Simulation summary

formula & case & theory & remark & initial-state Bader charge of Ge (no core hole) [e] & q$_{Bader}$(Ge) with the core hole (hole charge included) [e] \\
\hline
clean Ge(100)-p(2×2) with buckled dimers & surface Ge atom (bonded to 3 Ge, and to Hf of the adsorbate; 0.3 Å below the adsorbate-free surface's top heavy atom) beside the adsorbed product of the step Hf(NMe2)4 → Hf(NMe2)3* + NMe2*, coverage 0.78 × 10¹⁴ cm⁻² & r2SCAN on r2SCAN+rVV10 geometries & the product may have lower forms & -0.37 & -0.62 \\